Calculated properties

MnCoFe2 [P4/mmm, no. 123], (1 1 0) facet, film 7.8 angstroms in thickness by DFT-PBEsol => mean nearest-neighbour (NN) spacing 2.379 Å, slab thickness between the outermost nuclei 6.024 Å, separation of the closest pair of atoms 2.334 Å
rock-salt EuO, (1 1 0) facet, film 3.5 angstroms in thickness by DFT-PBEsol => mean nearest-neighbour (NN) spacing 2.224 Å, slab thickness between the outermost nuclei 1.794 Å, separation of the closest pair of atoms 2.224 Å